KLi$_2$P (Pmmn), neutral potassium vacancy ($\mathrm{V_{K}}$) by r2SCAN with the RPA's correction -> RPA-corrected E$_f$(V_K) 1.90 eV